Crystal & Space group & System & Theory & Calculated bandgap [eV] \\
\hline
Zn$_2$SnO$_4$ & Imma, orthorhombic & - & HSE06 hybrid DFT & 1.71 \\
K2SrSnTe4 & I-42m & +1.5% uniaxial strain along [100] & HSE06 hybrid DFT & 1.77 \\